GGA-PBEsol run on delafossite InAgO2, Y atom occupying an In lattice site (Y_In), on 1 of 7 sublattice sites finished: substitution energy = -4.63 eV
DFT-LDA run on SrNiSi3 (space group I4mm), (100) surface, 12.4 Å film finished: work function = 3.89 eV
r2SCAN+D3(BJ) run on CuY2Se (space group Cmcm), (100) facet, 11.6 Å thick finished: work function = 2.80 eV
HSE12s run on Al3RhRu2 (space group P-3m1), (10-10) facet, 18.2 Å thick (remark: doubtful: it includes the strain energy of another functional's geometry) finished: surface energy = 2.96 J/m²
r2SCAN meta-GGA run on Heusler InPd2Sc (space group Fm-3m), (110) facet, 4.6 Å thick finished: surface energy = 1.20 J/m²
r2SCAN meta-GGA run on Ga2Fe6B (space group P-62m) finished: formation energy = -0.14 eV per atom
GGA-PBEsol run on NiNb (space group P4/mmm), (110) facet, 3.8 Å thick finished: density of states within about 0.2 eV of the Fermi level = 1.165 states/eV per atom
GGA-PBEsol run on Mg2BaLi2Si2 (space group R-3m), (10-10) facet, 6.5 Å thick finished: work function = 3.17 eV